formula; symmetry; system; functional; result
YSc2Pd3; P4/mmm, tetragonal; -; PET-OMat-S (machine-learned potential); "Hill shear modulus 32.62 GPa; Hill Young's modulus E_H 88.31 GPa; single-crystal elastic constant C11 136.1 GPa; single-crystal elastic constant C12 82.21 GPa; single-crystal elastic constant C13 81.46 GPa; single-crystal elastic constant C33 143.8 GPa"
γ-FeSi2; -; +1.5% isotropic strain within the (111) plane; PBEsol+DMFT; "largest lasting magnetic moment of any d shell in the paramagnetic regime 0.303 μB; largest instantaneous d-electron local moment 1.609 μB; mass enhancement factor 1.344"
SiSe2; P-3m1, trigonal; -; rVV10; "Hill shear modulus 24.12 GPa; Hill Young's modulus E_H 60.16 GPa; single-crystal elastic constant C11 141.9 GPa; single-crystal elastic constant C12 35.87 GPa; single-crystal elastic constant C13 12.20 GPa"
HfPtMn; I4mm, tetragonal; -; GGA-PBEsol; "density of states within about 0.4 eV of the Fermi energy 0.660 states/eV per atom; Hill shear modulus 63.01 GPa; Hill Young's modulus E_H 167.5 GPa; highest zone-center phonon frequency of the computed cell 219.2 cm⁻¹; largest atomic spin magnetic moment 3.267 μB; Poisson's ratio (Voigt–Reuss–Hill average) 0.329"